Simulation summary

crystal & case & theory & remark & quadrupole coupling C_Q of ⁷¹Ga [MHz] & field-gradient asymmetry η \\
\hline
amorphous-phase InGaZnO4 & Ga atom (bonded to 5 O at 1.90 to 2.11 Å), quenched, defect-free, sample ID 4 & r2SCAN & such values missed their lab check; a learned potential made the glass & -10.3 & 0.83 \\